With RPBE, we obtain for interfacial diffusion of H at the Mo(110)/TiN(111) coincidence interface with N-terminated TiN (14:13 surface unit cells, twist angle 0.8°, in-plane strain in TiN of 0.2% and -2.7%) (remark: the same calculation in r2SCAN missed its lab check; an idealized interface) a segregation energy from its most stable site in bulk Mo (negative if bound) of -0.70 eV. With RPBE, we obtain for Mg at the Σ13(431)[1̄11] symmetric tilt GB in bcc Mo (solute coverage 0.99 atoms/nm²) (remark: the same calculation in r2SCAN missed its lab check) a segregation energy from its most stable site in bulk Mo (negative if bound) (most stable site) of -0.44 eV.